formula; space group; system; functional; remark; result
MnFe4; Fmmm; (015) surface; r2SCAN meta-GGA; -; surface energy per unit area 2.06 J/m^2
ZnBe₃O₄; I4̄2m; -; r2SCAN meta-GGA; -; net magnetic moment μ 0.00 μB/atom
ErBi₂O₄Cl; P4/mmm; -; r2SCAN meta-GGA; -; formation enthalpy -2.26 eV per atom
YRhO3; Pnma; -; HSE06 hybrid DFT; -; V/N 11.3 Å^3/atom
ZnGa2Ge3Te2; C2; -; r2SCAN meta-GGA; -; "theoretical density 5.34 g/cm3; energy above the convex hull of competing phases 125 meV atom⁻¹; cohesive energy Ec 3.05 eV per atom"
Sr₃Ni₂Ga₃; Cmcm; (010) surface, no spin; r2SCAN meta-GGA; -; surface energy per unit area 0.45 J/m^2
YIrO₄; P2₁/c; -; r2SCAN meta-GGA; -; "theoretical density 7.88 g/cm3; energy above the convex hull of competing phases 11 meV atom⁻¹; cohesive energy Ec 5.87 eV per atom"
Li₆Hg₂O; Fm3̄m; -; r2SCAN meta-GGA; -; "elongation of the equilibrium crystal habit 1; flatness of the equilibrium crystal habit 1; surface area fraction of the dominant form on the equilibrium crystal shape 54 %; area-averaged γ of the equilibrium crystal shape (ECS) 0.542 J/m^2; formation energy of a 5 nm nanoparticle -0.757 eV per atom; sphericity (Wulff construction) 0.96"
ordered In₀.₁₂₅Ga₀.₈₇₅Sb; F4̄3m; -; HSE06 hybrid DFT; -; "valence-band Nv*K* at the HSE06 level 1.8; minimum effective mass of holes over all directions at the HSE06 level 0.30 mₑ; mh* in the heaviest direction (HSE06) 0.30 mₑ; minimum vertical separation between the two highest valence bands near the VBM (HSE06) 0.00 eV; assured hole Fermi surface complexity factor (HSE06) 1.8; assured HSE06 hole DOS effective mass 0.44 mₑ"
Li₃Cu₇P₄; R3m; -; r2SCAN meta-GGA; -; "theoretical density 5.46 g/cm3; energy above the convex hull of competing phases 40 meV atom⁻¹; cohesive energy Ec 3.57 eV per atom; electronic DOS g(EF) 0.34 per eV per atom"
CsPt; P6₃/mmc; -; r2SCAN meta-GGA; -; "modulus of rigidity 11 GPa; E-modulus 31 GPa"
MgCdZn₂Se₄; I4̄; (102) surface; r2SCAN+rVV10; -; "semilocal ionization energy 6.11 eV; electron affinity χ from a semilocal functional 4.17 eV"
Pr₃Ru₂Ge₂; Pbcm; -; r2SCAN meta-GGA; -; "modulus of rigidity 36 GPa; E-modulus 97 GPa"
TiAu₄; I4/m; -; r2SCAN meta-GGA; -; net magnetic moment μ 0.00 μB/atom
Nb₃Si₂; P4/mbm; -; r2SCAN, at 300 K with vibrations; -; mean atomic volume at T = 300 K (r²SCAN, lattice vibrations included) 15.99 Å^3/atom
Er₂CuAl; P4/mmm; -; r2SCAN meta-GGA; 4f moments left out; net magnetic moment μ 0.00 μB/atom
Zr₈ON₂; C2/m; -; r2SCAN meta-GGA; -; "theoretical density 6.66 g/cm3; energy above the convex hull of competing phases 10 meV atom⁻¹; cohesive energy Ec 6.57 eV per atom; electronic DOS g(EF) 0.58 per eV per atom"
MnCo₅Ga₂; I4/mmm; (114) surface; r2SCAN meta-GGA; -; E_vac − EF 4.80 eV
Ba₂Ga; I4/mmm; -; vdW-DF3-opt2; -; "theoretical density 4.65 g/cm3; energy above the convex hull of competing phases 0 meV atom⁻¹; electronic DOS g(EF) 0.67 per eV per atom"
Hg24Cd7TiSe32; Cm; -; r2SCAN+rVV10; the magnetic order is undecided; "maximum atomic magnetic moment μ_max 1.04 μB; magnetic polarization J 0.01 T; Fermi-level spin polarization magnitude 76 %; ferromagnetic stabilization energy relative to the lowest competing magnetic order 0.0 meV per magnetic atom"
SrAcAl; P6₃/mmc; -; r2SCAN meta-GGA; -; "modulus of rigidity 22 GPa; E-modulus 55 GPa"
NaInTe₂; R3̄m; -; HSE06 hybrid DFT; -; "calculated smallest direct gap 0.87 eV; calculated E_gap with SO coupling 0.34 eV"
CaBi₂O₄; C2/m; (100) surface; HSE06, as a correction to r2SCAN+rVV10; -; "HSE06 E_vac − E_VBM at the most stable surface 5.14 eV; electron affinity (EA) from the HSE06 hybrid functional 1.42 eV"
Gd2Si2O7; P-1; -; r2SCAN, with HSE06's ε∞; -; max. Gamma-point phonon frequency (incl. LO/TO splitting) 1080 1/cm